Q: What does r2SCAN give for AgF<sub>10</sub>Sr<sub>4</sub> (space group R-3m, No. 166)?
A: The average volume of silver atoms by Bader partitioning is 14.8 Å³, the average volume of strontium atoms by Bader partitioning is 16.4 Å³ and the average volume of fluorine atoms by Bader partitioning is 15.1 Å³.

Task: estimate the r2SCAN result for La<sub>2</sub>MgNi<sub>16</sub> (space group R3m, No. 160).
Answer: average volume of lanthanum atoms by Bader partitioning 19.1 Å³, average volume of magnesium atoms by Bader partitioning 5.0 Å³ and average volume of nickel atoms by Bader partitioning 12.7 Å³